At the DFT-PBEsol level, a neutral N-on-P antisite (site 2 of 4) in Ga6AlN3P4 [R3m] (56-atom cell, from the pure elements) shows a formation energy E_f of -0.16 eV.

At the DFT-HSE06 level, a neutral La vacancy in LaNi2Si2 [P4/nmm] (30-atom cell, from the pure elements) (remark: doubtful: it includes the strain energy of another functional's geometry) shows a formation energy E_f of 4.92 eV.

At the DFT-HSE06 level, a neutral Sc vacancy in LaScTl2Se4 [P2/m] (32-atom cell, from the pure elements) (remark: doubtful: it includes the strain energy of another functional's geometry) shows a formation energy E_f of 6.94 eV.

At the MS2 level, neutral interstitial P in In2AlP3 [C222] (24-atom cell, from the pure elements) (remark: doubtful: it includes the strain energy of another functional's geometry) shows a formation energy E_f of 3.25 eV.